Simulation summary

According to LDA on r2SCAN+rVV10 geometries, a ferroelectric o-phase (Pca21) Hf0.5Zr0.5O2 (001) layer between two grounded Ti-terminated TiN (111) contacts (8 cation planes thick, ordered alloy, rock-salt TiN strained to fit the film, abrupt single-domain model, polarization counted from cubic fluorite, with 1/2 O added for each outermost cation at its top interface, at the top electrode) (remark: the same calculation in r2SCAN+rVV10 missed its lab check; electrons in the film probably pin an interface's barrier; includes any change in the interface's bonding) has a change in the interfacial barrier E_C − E_F on ferroelectric switching (P away from minus toward the electrode) of 0.23 eV.
According to r²SCAN, BP [F-43m, cubic] (tensile axis ∥ [100], all other σ_ij = 0) has a true stress at 15% tensile strain of 46.0 GPa, a true stress at 17.5% tensile strain of 52.0 GPa, a true stress at 20% tensile strain of 57.4 GPa, a true stress at 22.5% tensile strain of 62.0 GPa, a true stress at 25% tensile strain of 65.9 GPa and a true stress at 27.5% tensile strain of 68.9 GPa.
According to r2SCAN+rVV10, the reaction C2H5* → C2H5(g) (desorption of a radical) at a surface N atom on otherwise H-covered InN(000-1) (H on three top atoms in four, a neighbouring N bears H, 1.30 nm² cell) (remark: not checked against measurements) has a desorption energy, ΔE_des of 3.56 eV.
According to LDA, Be-doped wurtzite ZnO with Be on 25% of cation sites ((0001)-oriented film at -2% epitaxial strain, biaxial, one Zn36Be12O48 special quasirandom structure, uniform switching through the hexagonal layered (h-BN-type) phase) (remark: not checked against measurements) has a barrier height for polarization switching of 312.2 meV per formula unit, an end-point energy difference of the switching path (final minus initial) at fixed dopant arrangement of -3.3 meV per formula unit and a half of the polarisation reversal 2P_s along the c-axis of 104.0 μC/cm2.
At the LAK on r2SCAN geometries level, an O atom (bonded to 4 In; 3.09 Å from the defect) at an O vacancy holding two H (charge +2; as one H on metal and a hydroxyl; the missing O was bonded to 4 In; nearest metals In at 2.1 Å, In at 2.3 Å, In at 2.3 Å, In at 2.7 Å and Zn at 3.7 Å) in amorphous In-Zn oxide (In:Zn = 2:1) (remark: such values missed their lab check; a learned potential made the glass) shows a ¹⁷O quadrupole coupling C_Q (eQV_zz/h) of 2.12 MHz.
According to HSE06-D3(BJ), the band of the antisymmetric Al-O stretch of O bonded to three Al and Mo (mixed with the Al-F stretch of F bonded to Al and Mo; the lower in wavenumber of 2 such; one mode per cell) at the reacting site after the step MoF6 → MoF5* + F* on pristine (0001) facet of alpha-Al2O3 (simulation cell of 1.4 nm²) (remark: such values missed their lab check in r2SCAN+rVV10; the product may have lower forms; less sure, as it couples to atoms that were held) has a harmonic frequency of 742 1/cm.
At the HSE06 level, a pair made of a boron substitutional on carbon and a boron substitutional on carbon in 3C-SiC [F-43m, cubic] (3C polytype, charge -1, spin 1/2, about C2v symmetry, nucleus: C with 4 Si at 1.88 to 1.89 Å, 6.19 Å from the atom with the most spin, mean of 2 alike) shows an A(¹³C) principal value (smallest in magnitude) of 0.81 MHz, an intermediate-magnitude principal value of the ¹³C hyperfine tensor of 0.87 MHz, a largest-magnitude principal value of the ¹³C hyperfine tensor of 4.55 MHz and a core-polarization contribution to the ¹³C isotropic hyperfine coupling constant of -1.34 MHz.
At the DD-r2SCAN level, a chromium substitutional on indium in ZB InP (spin state with total moment 2 μB for defect charge +1 and 3 μB for defect charge 0) (remark: may be a broken-symmetry spin state; from an extrapolated curve; such barriers missed their lab check, and real ones can be far lower) shows a classical electron trapping barrier from configuration-coordinate potential energy curves, defect charge +1 before capture of 0.96 eV.
According to harmonic transition-state theory on RPBE//rev-vdW-DF2, the reaction Si2Cl6* → SiCl2SiCl3* + Cl* on Si-terminated CoSi2(111) precovered with 3.6 CO per nm² (1.12 nm² cell) (remark: may be too fast, as any rise to the separated fragments isn't counted) has a log10 of the reactive uptake coefficient at 300 °C, excluding site blocking by the layer of -22.8.
According to HSE06 ΔSCF on r2SCAN geometries, an In atom (neighbours O at 2.12, 2.18, 2.21, 2.25 and 2.26 Å; H at 1.95 Å; nearest metal In at 3.10 Å; 1.95 Å from the defect) at an O vacancy holding one H (charge +1; as H on metal; the missing O was bonded to 4 In; nearest metals In at 2.0 Å, In at 2.0 Å, In at 2.3 Å, In at 3.6 Å and In at 3.6 Å) in a-InGaZnO (In:Ga:Zn = 5:1:3) (remark: not checked against measurements; a learned potential made the glass; without the cell's charged background, about 0.2 eV higher per unit of positive charge) has an In 3d core-level binding energy shift relative to the In average in the defect-free film of 0.26 eV.
At the rev-vdW-DF2 level, the band of the bend of SiH bonded to three Si (4 modes per cell) at the reacting site after the step SnH4(g) → SnH3* + H* (at two bonded surface atoms (bare Si and bare Si)) on otherwise H-saturated Si(110) surface (simulation cell of 1.3 nm²) (remark: not checked against measurements; the product may have lower forms) shows a per-cell infrared absorption intensity for light polarized normal to the surface of 21 km/mol.
At the LAK on r2SCAN geometries level, a Ga atom (bonded to 4 O; 3.84 Å from the defect) at interstitial H (charge -1; as H on metal; nearest metals Ga at 1.8 Å, In at 1.9 Å, Ga at 2.8 Å, Ga at 3.0 Å and Zn at 3.2 Å) in a-InGaZnO (In:Ga:Zn = 1:4:1) (remark: such values missed their lab check; a learned potential made the glass; usually not the lowest form at this charge) shows a ⁷¹Ga C_Q of -11.6 MHz.
At the r2SCAN ΔSCF on r2SCAN+rVV10 geometries level, a C atom (in C2H3O2; bonded to 3 H and C) of reacted acetic acid (split into C2H3O2 (on Hf) and H (on O)) on bare amorphous HfO2 substrate (adsorbed at a surface density of 0.84 × 10¹⁴ per cm²) (remark: its lab check passed, but had no case like this; one small patch, and a learned potential made the glass; other products may be lower) shows a C 1s core-level binding energy (CLBE, from the surface's pre-adsorption vacuum level, aligned to one measured peak) of 290.55 eV.
According to rev-vdW-DF2//r2SCAN+rVV10, HBr adsorbed on hydroxylated tetragonal SrTiO3(001), SrO-terminated, with 3.3 OH bridging two Sr and 3.3 lattice OH per nm² (coverage 0.83 per nm², reacted: split into Br (on Sr) and H (on O), 1 Br-H bond opened) (remark: not checked against measurements; the real surface's reconstruction is left out; the surface is metastable, as it has a lower form; other products may be lower) has a ΔE_ads, reactive, from the gas phase (exothermic < 0) of -2.05 eV.
According to transition-state theory with Eckart tunneling on PW6B95-D3(BJ)//ωB97X-D3(BJ), the gas-phase formation of SiHF2CH3 and CH4 from SiHF(CH3)2 and HF by protonolysis (remark: the same calculation in ωB97M-V missed its lab check on rates) has a log10 of the high-pressure-limit rate constant (cm³ molecule⁻¹ s⁻¹) at 100 °C of -30.3, a log10 of the high-pressure-limit rate constant (cm³ molecule⁻¹ s⁻¹) at 200 °C of -26.7, a log10 of the high-pressure-limit rate constant (cm³ molecule⁻¹ s⁻¹) at 300 °C of -24.4 and a log10 of the high-pressure-limit rate constant (cm³ molecule⁻¹ s⁻¹) at 400 °C of -22.7.
At the rev-vdW-DF2 level, MoOCl4 on Mo(321) with 5.4 preadsorbed Si atoms per nm² (A = 1.11 nm²) (remark: this method missed its lab check on clean surfaces; it may split as it lands) shows an adsorption energy ΔE_ads (exothermic negative) of -4.44 eV and a change in adsorption energy relative to the clean surface (positive = weaker binding) of 2.43 eV.
At the TASK on r2SCAN geometries level, MgZnO2 (Pmc2₁) with 3.12% Si on the Mg site, 6.6×10²⁰ Si atoms/cm³ (periodically doped ordered alloy, neutral impurities, r2SCAN cell parameters from before doping, excluding SOC) (remark: the same calculation in HSE06 missed its lab check) shows an absorption-edge blueshift of the pristine host in the rigid-band approximation (RBA) at equivalent electron doping of 1.032 eV, an electron optical mass (pristine host, rigid-band model, same carrier concentration) of 0.515 m_e and an unscreened plasmon energy of the undoped host at matched electron density in the rigid-band approximation (RBA) of 1.88 eV.
According to HISS, a Si monovacancy near the interface between Al2O3 and Si(001) (on the Si side, 8.6 Å from interface 1 (Al2O3 on the top (001) face of Si), site with 4 Si nearest neighbors) (remark: one site in one model; one charge is only metastable; the defect moves or rebonds away from this site; the same calculation in HSE06 missed its lab check) has an ε(-1/-2) − E_VBM, Si of 1.44 eV.
According to optB88-vdW//rev-vdW-DF2, the reaction Ru(Me-amd)2(CO)2* → Ru(CH3NC(CH3)NCH2)(Me-amd)(CO)2* + H* on Ru(0001) precovered with 15.7 Zn per nm² (1.59 nm² cell, Me-amd: N,N'-dimethylacetamidinate) (remark: the same calculation in rev-vdW-DF2 missed its lab check on clean surfaces' barriers; the clean surface was searched harder than the layer; it binds differently on the clean surface) has an E_TS(covered) − E_TS(clean), both relative to the gas phase of 4.68 eV.
At the PBE0-D3(BJ)//ωB97X-D3(BJ) level, the product complex of the gas-phase ligand exchange Al(CH3CH(CH3)O)(CH3)2 + SiCl(CH3)3 → Al(CH3)2Cl + Si(CH3)3(OCH(CH3)2) (spin multiplicity 1) (remark: not checked against measurements) shows a ΔH_298 with respect to the isolated reactants of -112.6 kJ/mol.
At the PBEsol level, vacancy-compensated Al-doped ZrO2 in the antipolar Pbca structure, 12.5% Al on cation sites, 3.12% V_O on O sites (epitaxial constraint: polar phase (001), biaxial strain 0%, orientation of lowest energy for this phase, 1 SQS, Zr28Al4O62) (remark: not checked against measurements) shows a calculated band gap E_g (counting any defect levels) of 3.4 eV.
At the ωB97M-V//r2SCAN+rVV10 level, the reaction Zr* + 4 F* + 2 pyridine(g) → Zr vacancy + ZrF4(py)2(g) (py = pyridine) at a top Zr atom (originally bonded to 6 F) on amorphous ZrF4 (1.39 nm² cell) (remark: not checked against measurements; one site of one small amorphous model) shows a net reaction energy per atom removed of 0.81 eV.
According to r2SCAN+rVV10, a surface O atom (bonded to H and 2 Zr, and to Al of the adsorbate; 0.1 Å above the adsorbate-free surface's top heavy atom) beside the adsorbed product of the step O-H* + AlCl3 → O-AlCl2* + HCl on ZrO2(001) (monoclinic, hydroxylated, bridging OH at 7.5 nm⁻²) (adsorbed at a surface density of 0.93 × 10¹⁴ per cm²) (remark: the product may have lower forms) has a bonded O–H distance of 0.96 Å, an O-Zr bond length (min) of 2.21 Å, a maximum bond distance r_max(O–Zr) of 2.34 Å and an interatomic distance of the O-Al bond (substrate to adsorbate) of 1.94 Å.
At the HSE06 on r2SCAN geometries level, a Zn atom (bonded to 4 O; 3.86 Å from the defect) at an O vacancy holding two H (charge 0; as two H on metals; the missing O was bonded to 3 In and 1 Zn; nearest metals In at 2.2 Å, Zn at 2.2 Å, In at 2.3 Å, In at 2.5 Å and Ga at 3.2 Å) in a-InGaZnO (In:Ga:Zn = 4:1:1) (remark: such values missed their lab check; a learned potential made the glass) shows a ⁶⁷Zn NQCC (C_Q) of -28.3 MHz.